{"compound": "α-gallium mononitride", "system": "Mo_Ga, charge +2, spin 1/2, about Cs symmetry, nucleus: Mo with 4 N at 1.90 to 1.93 Å, part of the defect and with the most spin", "method": "HSE06 hybrid DFT", "remark": "not checked against measurements", "quadrupole coupling constant e²qQ/h of ⁹⁵Mo [MHz]": -6.09, "EFG asymmetry parameter η": 0.16}